Computed values

Cu(111) on top of PbF₂(111)
functional: r2SCAN+rVV10 with HSE06 band edges
remark: this method failed a lab check: a barrier's change between two metals on one substrate
n-type SBH: 2.09 eV
p-type SBH: 3.34 eV

Bi(0001) on top of RuGa₂(001)
functional: r2SCAN+rVV10 with HSE06 band edges
remark: this method failed a lab check: a barrier's change between two metals on one substrate
n-type SBH: 0.851 eV
p-type SBH: -0.262 eV

MoP(10-10) on top of Cu₂MgSiS₄(110)
functional: r2SCAN+rVV10 with HSE06 band edges
remark: this method failed a lab check: a barrier's change between two metals on one substrate
n-type SBH: 1.95 eV
p-type SBH: 1.16 eV

AlSb(110) with a NiGe overlayer
functional: r2SCAN with HSE06 band edges
remark: this method failed a lab check: a barrier's change between two contacts on one III–V crystal; this method failed a lab check: a barrier's change between two nitrides or other such compounds on Si or Ge
n-type SBH: 0.838 eV
p-type SBH: 0.733 eV

Cu(100) on top of ZnGeN₂(010)
functional: r2SCAN+rVV10 with HSE06 band edges
remark: this method failed a lab check: a barrier's change between two metals on one substrate
n-type SBH: 1.25 eV
p-type SBH: 2.02 eV

P6/mmm SrPd5(0001) on F-43m SiGe(110)
functional: r2SCAN+rVV10 with HSE06 band edges
remark: this method failed a lab check: a barrier's change between two metals on one substrate
n-type SBH: 0.842 eV
p-type SBH: 0.166 eV

monolayer α-In2Se3 (octahedral In down) on Pt(100)
functional: r2SCAN+rVV10 with HSE06 band edges
remark: the sheet didn't stay whole; this method failed a lab check: a barrier's change between two contacts, against spectra
n-type SBH: 0.239 eV
p-type SBH: 1.30 eV

Fm-3m Al(110) on P4/nmm LaCuOS(102), fit 3
functional: r2SCAN+rVV10 with HSE06 band edges
remark: this method failed a lab check: a barrier's change between two metals on one substrate
n-type SBH: 1.44 eV
p-type SBH: 1.41 eV

Cd(0001) on top of rhombohedral GeTe(11-20)
functional: r2SCAN+rVV10 with HSE06 band edges
remark: this method failed a lab check: a barrier's change between two metals on one substrate
n-type SBH: 0.327 eV

NbP(001) on top of trigonal SiO₂(01-11)
functional: r2SCAN+rVV10 with HSE06 band edges
remark: this method failed a lab check: a barrier's change between two metals on one substrate
n-type SBH: 2.53 eV
p-type SBH: 5.34 eV

Ag(111) on top of TiO₂(100) (P4₂/mnm)
functional: r2SCAN+rVV10 with HSE06 band edges
remark: this method failed a lab check: a barrier's change between two metals on one substrate
n-type SBH: 0.465 eV
p-type SBH: 2.91 eV
experiment: Ag on TiO2: Schottky barrier for electrons 0.9 eV (approximate, junction annealed in air at 250 C, I-V)

Ir(111) on Li2CO3(001) (zabuyelite structure)
functional: r2SCAN+rVV10 with HSE06 band edges
n-type SBH: 4.80 eV

δ-NbN(100) on top of BaS(100)
functional: r2SCAN+rVV10 with HSE06 band edges
remark: this method failed a lab check: a barrier's change between two metals on one substrate
n-type SBH: 0.241 eV
p-type SBH: 2.82 eV

In(101) on top of cubic La₂O₃(110)
functional: r2SCAN+rVV10 with HSE06 band edges
remark: this method failed a lab check: a barrier's change between two metals on one substrate
n-type SBH: 1.55 eV
p-type SBH: 3.36 eV

Ti₂AlN(0001) on top of GaGeTe(0001)
functional: r2SCAN+rVV10 with HSE06 band edges
remark: this method failed a lab check: a barrier's change between two metals on one substrate
n-type SBH: 0.439 eV
p-type SBH: 0.365 eV

P63/mmc Ta2GaC(0001) on P63mc CdS(0001)A
functional: r2SCAN+rVV10 with HSE06 band edges
remark: this method failed a lab check: a barrier's change between two metals on one substrate
n-type SBH: -0.170 eV
p-type SBH: 2.36 eV

Pbcn W2C(010) on P2/c InTaO4(010)
functional: r2SCAN+rVV10 with HSE06 band edges
remark: this method failed a lab check: a barrier's change between two metals on one substrate
n-type SBH: 1.23 eV
p-type SBH: 4.13 eV

R-3m Bi4Se3(0001) on Pbam Ca2SnO4(010)
functional: r2SCAN+rVV10 with HSE06 band edges
remark: this method failed a lab check: a barrier's change between two metals on one substrate
n-type SBH: 1.66 eV
p-type SBH: 2.82 eV

NiAl(110) on a KBr(001) substrate
functional: r2SCAN+rVV10 with HSE06 band edges
n-type SBH: 3.33 eV

PtIn₂(110) on top of Bi₂Al₄O₉(010)
functional: r2SCAN+rVV10 with HSE06 band edges
remark: this method failed a lab check: a barrier's change between two metals on one substrate
n-type SBH: 1.01 eV
p-type SBH: 2.85 eV

ZnTe(110) with a EuSi₂ overlayer
functional: r2SCAN with HSE06 band edges
remark: this method failed a lab check: a barrier's change between two contacts on one III–V crystal; this method failed a lab check: a barrier's change between two nitrides or other such compounds on Si or Ge
n-type SBH: 0.666 eV
p-type SBH: 1.29 eV

MgAg(100) on top of ZnP₂(001)
functional: r2SCAN+rVV10 with HSE06 band edges
remark: this method failed a lab check: a barrier's change between two metals on one substrate
n-type SBH: 0.917 eV
p-type SBH: 1.21 eV

monolayer WSe₂/Pd(100)
functional: r2SCAN+rVV10 with HSE06 band edges
remark: this method failed a lab check: a barrier's change between two contacts, against spectra
n-type SBH: 1.09 eV
p-type SBH: 0.660 eV

Ni₃S₂(01-12) on top of KCuO₂(010), lattice match 3
functional: r2SCAN+rVV10 with HSE06 band edges
remark: this method failed a lab check: a barrier's change between two metals on one substrate
n-type SBH: 0.721 eV
p-type SBH: 2.22 eV

RuO₂(100) on top of CaTiO₃(100), lattice match 2
functional: r2SCAN+rVV10 with HSE06 band edges
remark: this method failed a lab check: a barrier's change between two metals on one substrate
n-type SBH: 1.14 eV
p-type SBH: 2.79 eV

monolayer Sb₂Te₃/1T-TaSe₂
functional: r2SCAN+rVV10 with HSE06 band edges
remark: this method failed a lab check: a barrier's change between two contacts, against spectra
n-type SBH: 0.417 eV
p-type SBH: 0.317 eV

Pm-3m FeNi3(110) on P42/nmc ZrO2(100), fit 2
functional: r2SCAN+rVV10 with HSE06 band edges
remark: this method failed a lab check: a barrier's change between two metals on one substrate
n-type SBH: 1.92 eV
p-type SBH: 3.77 eV

VNi₃(101) on top of hexagonal MoS₂(0001)
functional: r2SCAN+rVV10 with HSE06 band edges
remark: this method failed a lab check: a barrier's change between two metals on one substrate
n-type SBH: 0.673 eV
p-type SBH: 0.774 eV

MoP(10-10) on top of Ca₂V₂O₇(101)
functional: r2SCAN+rVV10 with HSE06 band edges
remark: this method failed a lab check: a barrier's change between two metals on one substrate
n-type SBH: 0.771 eV
p-type SBH: 3.74 eV

PrMg(110) on top of SrUO₄(11-20)
functional: r2SCAN+rVV10 with HSE06 band edges
remark: this method failed a lab check: a barrier's change between two metals on one substrate; 4f levels left out
n-type SBH: 0.453 eV
p-type SBH: 2.91 eV

CdSe(000-1) with a HfGe₂ overlayer
functional: r2SCAN with HSE06 band edges
remark: this method failed a lab check: a barrier's change between two contacts on one III–V crystal; this method failed a lab check: a barrier's change between two nitrides or other such compounds on Si or Ge
n-type SBH: -0.140 eV
p-type SBH: 1.56 eV

Ti₅Si₄(001) on top of RbAu(110)
functional: r2SCAN+rVV10 with HSE06 band edges
remark: this method failed a lab check: a barrier's change between two metals on one substrate
n-type SBH: -0.262 eV
p-type SBH: 0.442 eV